First-principles data

[SCAN] Zn3GaAlN4 (Cc): electron effective mass m* = 0.24 m₀
[PBE] Au (I4/mmm), (001) surface, 5.7 Å film: E_vac − EF = 4.80 eV [experimental value: Au (fcc, Fm-3m): work function 5.47 eV (single crystal, (001) face)]